Task: estimate the r2SCAN+rVV10 result for tetragonal NiPRbS₄ in I4/mcm, No. 140.
Answer: mean atoms-in-molecules (AIM) charge on Rb 0.84 e, mean atoms-in-molecules (AIM) charge on Ni 0.59 e, mean atoms-in-molecules (AIM) charge on P 1.54 e and mean atoms-in-molecules (AIM) charge on S -0.74 e

Task: estimate the r2SCAN meta-GGA result for tetragonal As₂Ni₇Sb₂Ti in I4/mmm, No. 139.
Answer: mean atoms-in-molecules (AIM) charge on Ti 1.47 e, mean atoms-in-molecules (AIM) charge on Ni -0.24 e, mean atoms-in-molecules (AIM) charge on Sb 0.26 e and mean atoms-in-molecules (AIM) charge on As -0.16 e